Q: What does HSE06@PBE give for anti-Ruddlesden-Popper Sr4P2O (+4.5% (001) biaxial strain, out-of-plane dimension fixed)?
A: The calculated minimum direct energy gap is 1.905 eV.

Q: What does r2SCAN give for 2H-silicon carbide (B4-type starting model)?
A: The calculated minimum direct energy gap is 4.489 eV.
In experiments on SiC (3C, F-43m), the smallest direct gap is 6.0 eV (298 K).

Task: estimate the GW (G0W0 from PBE) result for zinc-blende cadmium selenide.
Answer: calculated minimum direct energy gap 1.266 eV
Experiment gives CdSe (F-43m) a band gap of 1.7 eV (sphalerite, 300 K, direct).

Q: What does GW (G0W0 from PBE) give for ordered Si0.5Ge0.5 in R3m (+1% (0001) biaxial strain, out-of-plane dimension fixed)?
A: The calculated minimum direct energy gap is 0.875 eV.